Computed values

crystal	symmetry	functional	result
Cl6InLiZn	P-31c	r²SCAN	average volume per atom 22.3 Å³/atom
CrCo2Os	Cmcm	r²SCAN	plasma frequency ω_p 3.58 eV; √⟨v_F²⟩ 3.26 ×10⁵ m/s; product of electrical resistivity ρ and carrier mean free path λ 13.9 ×10⁻¹⁶ Ω m²; smallest principal plasma frequency 2.78 eV; largest intraband plasma frequency 4.10 eV; resistivity × MFP along the best axis 10.4 ×10⁻¹⁶ Ω m²
AgAlGa6	P-1	r²SCAN	average volume per atom 18.7 Å³/atom
CsPt2B2	C2/m	r²SCAN	450 nm reflectance 25 %; 550 nm reflectance 20 %; 633 nm reflectance 17 %; 650 nm reflectance 17 %
C13H12N4O2S2	P-1	r2SCAN+rVV10	average volume per atom 9.9 Å³/atom
Ag3Ba2Sn5	P-4m2	r²SCAN	density of states at the Fermi level with spin-orbit coupling 0.32 per eV per atom
Cu8Mg3Zn	R3m	r²SCAN	ρλ along the worst axis 9.52 ×10⁻¹⁶ Ω m²
LiNpO6Pa	P-31c	r²SCAN	mean Bader charge on lithium atoms 0.91 e; mean Bader charge on protactinium atoms 3.04 e; mean Bader charge on neptunium atoms 2.83 e; mean Bader charge on oxygen atoms -1.13 e